| Crystal | System | Theory | Normal stress at 18% elongation [GPa] | Normal stress at 21% elongation [GPa] | Normal stress at 24% elongation [GPa] |
|---|---|---|---|---|---|
| substitutionally Ta-doped Σ5 (310)[001] symmetric tilt GB in fcc Cu | areal density of 1 Ta per 0.20 nm² of interface, extension normal to the interface at 0 K, in-plane cell vectors frozen, 40-site bicrystal, minimum width 3.6 Å, interfaces 12 Å apart, strain relative to the Ta-free bicrystal length, tensile stress positive | DFT-PBEsol | 21.6 | 22.7 | 23.4 |